Computed values

HSE06 hybrid DFT gives Hf-site Tc in monoclinic hafnium oxide (P21/c) (in its lowest form at each charge) (remark: the supercell may bias an open shell's anisotropy; not checked against measurements) a lowest principal value of the elastic dipole (positive if it expands the crystal) (charge -1, Fermi level at the valence band top) of -5.2 eV, a middle principal value of the elastic dipole (positive if it expands the crystal) (charge -1, Fermi level at the valence band top) of 0.3 eV and a highest principal value of the elastic dipole (positive if it expands the crystal) (charge -1, Fermi level at the valence band top) of 5.1 eV.